With r²SCAN, we obtain for Zr₂Co (space group I4/mcm, No. 140) an avg. Bader charge (Zr) of 0.89 e and an avg. Bader charge (Co) of -1.78 e.